Computed values

Task: estimate the r2SCAN meta-GGA result for UNbO5 (Pbcm, #57).
Answer: bulk modulus 172 GPa

Q: What does r2SCAN+U give for BaYMn2O5 (P4/nmm, #129)?
A: The bulk modulus is 136 GPa.

Q: What does r2SCAN+rVV10 give for YRu3Si2 (Cccm, #66)?
A: The bulk modulus is 196 GPa.

Q: What does r2SCAN meta-GGA give for Hf2MoRe (Fm-3m, #225)?
A: The bulk modulus is 187 GPa.

Q: What does r2SCAN meta-GGA give for LiLuMo3O8 (P6_3mc, #186)?
A: The bulk modulus is 159 GPa.

Task: estimate the r2SCAN+rVV10 result for Cs2BaPbF6 (P2_1/c, #14).
Answer: bulk modulus 42 GPa

Q: What does r2SCAN meta-GGA give for CaBeO2 (I-42d)?
A: The bulk modulus is 137 GPa.

Task: estimate the r2SCAN meta-GGA result for Ti6Ga2O (Fm-3m, #225).
Answer: bulk modulus 146 GPa

Q: What does r2SCAN meta-GGA give for Nb3Tc4Al2 (I4/mmm)?
A: The bulk modulus is 224 GPa.

Task: estimate the r2SCAN+rVV10 result for Rb24Th12Se37 (P1).
Answer: bulk modulus 31 GPa

Task: estimate the r2SCAN+rVV10 result for CsAgSiTe3 (P2_13, #198).
Answer: bulk modulus 14 GPa

Q: What does GGA-PBEsol give for La2NiSe2S2 (I4/mmm, #139)?
A: The bulk modulus is 85 GPa.

Task: estimate the r2SCAN meta-GGA result for Ag2HgSnS4 (I-42m, #121).
Answer: bulk modulus 57 GPa

Task: estimate the r2SCAN meta-GGA result for AgZnScTe3 (R3m).
Answer: bulk modulus 50 GPa

Q: What does r2SCAN+rVV10 give for Cs2InGaTe4 (C2/c, #15)?
A: The bulk modulus is 20 GPa.

Task: estimate the r2SCAN meta-GGA result for PbThMo10Re2Se6S10 (P-1, #2).
Answer: bulk modulus 88 GPa